Computed values

[transition-state theory with Eckart tunneling on CCSD(T)//ωB97X-D3(BJ)] gas-phase reaction Ta(CH3)Cl2I2 + HI → TaCl2I3 + CH4 (remark: the same calculation in ωB97M-V missed its lab check on rates; its basis overbinds saddles with such heavy atoms, so the barrier is probably too low): log₁₀ of the second-order rate constant (cm³ molecule⁻¹ s⁻¹) in the infinite-pressure limit at 100 °C = -18.8, log₁₀ of the second-order rate constant (cm³ molecule⁻¹ s⁻¹) in the infinite-pressure limit at 200 °C = -17.9, log₁₀ of the second-order rate constant (cm³ molecule⁻¹ s⁻¹) in the infinite-pressure limit at 300 °C = -17.3, log₁₀ of the second-order rate constant (cm³ molecule⁻¹ s⁻¹) in the infinite-pressure limit at 400 °C = -16.8